Simulation summary

orthorhombic Nb₂Co₃NiSi₄ (space group C222) / vdW-DF-C09 (remark: doubtful: it includes the strain energy of another functional's geometry) / mixing energy relative to NbNi₂Si₂ and NbCo₂Si₂ in the I4/mmm structure 8.106 meV per atom
NbCoNiSi2 (space group F222) / RPA@r2SCAN (remark: doubtful: it includes the strain energy of another functional's geometry) / mixing energy relative to NbNi₂Si₂ and NbCo₂Si₂ in the I4/mmm structure 14.36 meV per atom